Calculated properties

HSEsol predicts that neutral interstitial Ni in Hf6NiSe2 (space group P31m, trigonal) (27-atom cell) has a density of states N(E) averaged over approximately EF ± 0.4 eV of 0.492 states/eV per atom.

GGA-PBEsol gives a Sn substitutional on Nb in Nb3Te4 (space group P63/m, hexagonal) (1 in 12) a density of states N(E) averaged over approximately EF ± 0.4 eV of 0.474 states/eV per atom.

PBEsol+D3(BJ) gives Bi3S3Se (space group P21/m, monoclinic) (remark: doubtful) a density of states N(E) averaged over approximately EF ± 0.4 eV of 0.253 states/eV per atom.

SG4 gives S substituting for N in Ti2ZnN (space group P63/mmc) (1 in 8) a density of states N(E) averaged over approximately EF ± 0.4 eV of 0.576 states/eV per atom.

GGA-PBEsol predicts that CoRh2Se4 (space group Fd-3m, cubic) has a density of states N(E) averaged over approximately EF ± 0.4 eV of 0.584 states/eV per atom, an isotropic shear modulus μ (Hill approximation) of 36.92 GPa, a modulus of elasticity (Hill average) of 101.2 GPa, a second-order elastic constant C11 of 183.2 GPa, a second-order elastic constant C12 of 104.7 GPa and a second-order elastic constant C44 of 35.45 GPa.

r2SCAN+SOC predicts that NbSi4Ti (space group C2/m, monoclinic) has a density of states N(E) averaged over approximately EF ± 0.4 eV of 0.384 states/eV per atom.

DFT-LDA predicts that AgIrNi2O6 (space group R3, rhombohedral) has a density of states N(E) averaged over approximately EF ± 0.4 eV of 0.748 states/eV per atom, a near-EF spin polarization of -7.37 % and a maximum site-projected spin moment of 0.748 Bohr magnetons.

rev-vdW-DF2 predicts that a neutral vacant Al site in Al3Ge2NiSr3 (space group P31m, trigonal) (27-atom cell) has a density of states N(E) averaged over approximately EF ± 0.4 eV of 0.513 states/eV per atom.

HISS gives Sr substituting for La (next to 4 Al and 7 Ga) in La3Ga3Al (space group P-1) (1 in 12) a density of states N(E) averaged over approximately EF ± 0.4 eV of 0.448 states/eV per atom.

DFT-LDA predicts that Si substituting for C in Mo2GaC (space group R3m) (1 in 7) has a density of states N(E) averaged over approximately EF ± 0.4 eV of 0.561 states/eV per atom.

r2SCAN+rVV10 gives a Sn substitutional on Si in CoRhSi2Sr (space group I-4m2, tetragonal) (1 in 10) a density of states N(E) averaged over approximately EF ± 0.4 eV of 0.395 states/eV per atom.

r2SCAN+rVV10 gives an Ir substitutional on Fe in Fe2O9RuSr3 (space group P-3m1, trigonal) (1 in 6) a density of states N(E) averaged over approximately EF ± 0.4 eV of 0.200 states/eV per atom, a near-EF spin polarization of 6.38 %, a total spin magnetic moment of the cell of 32.36 Bohr magnetons and a maximum site-projected spin moment of 3.678 Bohr magnetons.